DFT results

Within r2SCAN meta-GGA, Li₄TlSbO₆ (C2) is found to have an energy separation ΔE to the next valence band of 0.04 eV.